We ran SevenNet-l3i5 (machine-learned potential) on GaAlSc$_2$O$_6$ [#146] and found that its ΔH$_{mix}$ relative to ScAlO$_3$ (R32) and ScGaO$_3$ (R32) is -2.221 meV/atom.